Computed values

r²SCAN+rVV10 gives the reaction N(surface) + 3/2 F2(g) → 3 F(surface) + 1/2 N2(g) on initially bare TiN(100), after replacing 1.4 N per nm² by 3 F each (0.71 nm² cell) (remark: not checked against measurements) a ΔEr averaged over coverage from 0 to this value of -11.01 eV.

PBEsol predicts that an arsenic-for-gallium substitution (AsGa) in hexagonal GaN (neutral) has a smallest eigenvalue of the on-site force-constant matrix of As of 14.8 eV/Å², a middle eigenvalue of the on-site force-constant matrix of As of 14.8 eV/Å² and an on-site spring constant k_max of arsenic in the direction of greatest stiffness of 17.9 eV/Å².

r²SCAN ΔSCF on HSE06 geometries predicts that a Si atom (bonded to 1 H at 1.47 Å, 1 O at 1.65 Å and 2 Si at 2.33 to 2.36 Å; 0.5 Å into the Si from the Si/SiO2 interface at the channel's lower face) in a stack of Al2O3/SiO2 on a (001)-oriented silicon substrate (remark: atoms' shifts narrowly missed their lab check; one small model of the interface; the frozen core made Si's shifts 12% too large in test molecules) has a Si 2p core-level shift with respect to the mean binding energy in the silicon interior of 0.98 eV.

optB88-vdW//r²SCAN+rVV10 gives an inhibitor layer of CF3COOH (bound by CF3COOH + OH* → C2O2F3* + H2O) on amorphous Al2O3 with 7.2 OH/nm² (1.11 nm² cell) (remark: r2SCAN+rVV10 missed its lab check on layers' densities and losses; one patch of a glass that a learned potential made; the slab has a lower form) a saturated surface coverage, with filling stopped when sites run out or the energy gain per further molecule is more than 0.9 eV below that of the first of 3.6 molecules per nm².

scalar-relativistic CCSD(T) predicts that the molybdenum–barium neutral-atom pair in isolation (lowest electronic state found, relative to the separate atoms) (remark: not checked against measurements) has a pair potential V(r) at r = 1.4 Å of 51.63 eV, a pair potential V(r) at r = 1.5 Å of 33.34 eV, a pair potential V(r) at r = 1.6 Å of 21.19 eV, a pair potential V(r) at r = 1.8 Å of 7.962 eV and a pair potential V(r) at r = 2.6 Å of 0.070 eV.

rev-vdW-DF2 on r²SCAN+rVV10 geometries predicts that one CO molecule in low-density amorphous form of SiO2 (at one cell's bottleneck, in a ring of 8 Si and 8 O atoms, centred 2.76 Å from the nearest atom of the undisturbed glass, closest contact C to O 2.85 Å) (remark: not checked against measurements; the glass is a bond-switching model) has an activation energy of permeability (peak of the lowest-barrier path across the glass, gas-phase reference) of -0.05 eV and an energy barrier for diffusion along the easiest path through the glass (highest point minus lowest-energy site) of 0.25 eV.

RPBE//rev-vdW-DF2 gives Pt(CH2)(CH3) adsorbed on Pt(111) (remark: the same calculation in rev-vdW-DF2 missed its lab check) an E_f [reference phases: Pt(s), CH4(g), H2(g)] of 2.05 eV.

ωB97X-D3(BJ) gives gaseous BH3(NH3)⁺ (doublet, cation of: amminetrihydridoboron) a max. Hirshfeld spin on one terminal H atom at the central B of 0.22 and an ammine ligand spin population (Hirshfeld) of 0.06.